- monoclinic Ga₅N₂AsSb₂ (Cm): PET-MAD-S 1.6 (machine-learned potential) (remark: without LO-TO splitting) top optical phonon 576 cm⁻¹
- NaLiTiF6 (P312): r²SCAN (remark: without LO-TO splitting) top optical phonon 603 cm⁻¹
- cubic intermetallic TaMoCo₄ (F-43m): SevenNet-l3i5 (machine-learned potential) (remark: without LO-TO splitting) top optical phonon 359 cm⁻¹
- tetragonal intermetallic MnPt₈ (I4/mmm), sheared by +4.5% between the [100] and [001] axes: MACE-MPA-0 (machine-learned potential) (remark: without LO-TO splitting) top optical phonon 208 cm⁻¹